Task: estimate the LAK on r2SCAN geometries result for an O atom (bonded to 1 Ga and 3 Zn; 3.44 Å from the defect) at an O vacancy (charge 0; the missing O was bonded to 2 In and 1 Zn; nearest metals In at 1.8 Å, In at 1.9 Å, Zn at 2.0 Å, Ga at 3.0 Å and Zn at 3.4 Å) in amorphous InGaZnO4 (cooled at 3 K/ps) (remark: such values missed their lab check; a learned potential made the glass).
Answer: ¹⁷O C_Q 3.64 MHz